First-principles data

[r²SCAN+rVV10] SiCl4/α-quartz SiO2(0001), geminal silanol density 9.7 nm⁻², molecular adsorption, coverage 0.70 nm⁻²: nearest nonbonded approach of adsorbate Cl to surface Si = 3.81 Å, largest change in Si-Cl bond length on adsorption = 0.004 Å